formula & symmetry & case & method & result & experiment \\
\hline
CuAuSn & I4/mmm & - & DFT (r2SCAN) & length of lattice vector a 4.120 Å; unit cell dimension c 12.79 Å; mass density 11.60 g/cm3; average distance from each atom to its closest neighbor 2.685 Å; smallest first-neighbour distance of copper 2.655 Å; distance from copper to the furthest atom in its first coordination sphere 2.913 Å & - \\
In3Ga3N4Sb2 & P3m1 & - & PET-MAD-S 1.6 (machine-learned potential) & V/N 18.7 A^3/atom & - \\
Au3InAl2 & P4/mmm & - & DFT (r2SCAN) & c-axis resistivity–mean free path product 10.19 10⁻¹⁶ Ω m² & - \\
Sn5S4Te & R-3m & - & DFT (r2SCAN) & mass density 5.439 g/cm3; average distance from each atom to its closest neighbor 2.940 Å; length of lattice vector a 4.193 Å; unit cell dimension c 51.09 Å; average Sn-site bond length (6 nearest neighbors) 2.962 Å & - \\
scandium aluminate & P2_1/m & - & r2SCANh & calculated direct band gap 6.660 eV & - \\
PtCoO2 & R-3m & - & DFT (PBEsol) & V/N 10.1 A^3/atom & - \\
Co2RhNi3Zn6 & Immm & - & DFT (r2SCAN) & V/N 11.8 A^3/atom & - \\
Ba3Mg3AsP2H3 & R3 & - & SG4 & direction-averaged hole mass m_h (harmonic mean) 0.544 m_e & - \\
lead metastannate & R-3 & - & DFT (PBEsol) & incompressibility 40 GPa & - \\
Ca2Pt3Rh & R-3m & - & PET-OMAD-S (machine-learned potential) & incompressibility 141 GPa & - \\
Mg2GeSe4 & Fd-3m & at 1.5 GPa & r2SCAN+D3(BJ) & calculated electronic band gap 0.00 eV & Mg2GeSe4 (orthorhombic, Pnma) at ambient pressure: band gap = 2.02 eV (single crystal) \\
ZrCoNiSi2 & I-4m2 & -1% uniaxial strain along [001] & HISS & density of states N(E) averaged over approximately E_F ± 0.2 eV 0.225 states/eV per atom; spin polarization near the Fermi level 16.39 %; largest on-site spin moment 1.605 μ_B; ΔE vs. the undeformed cell 0.899 meV per atom; uniaxial tensile stress (negative in compression) -2.196 GPa & - \\
PbSn3Te4 & Cmmm & - & DFT (PBEsol) & V/N 31.7 A^3/atom & - \\
WMo & C2/m & - & TASK & density of states N(E) averaged over approximately E_F ± 0.2 eV 0.446 states/eV per atom & - \\
Rb2PdCl2FBr & Amm2 & - & DFT (PBEsol) & electron effective mass m* 1.12 m_e & - \\
NaBaSF & P4/nmm & +1.2% uniaxial strain parallel to [001] & PBEsol+D3(BJ) & ΔE vs. the undeformed cell 0.433 meV per atom; uniaxial tensile stress (negative in compression) 0.543 GPa & - \\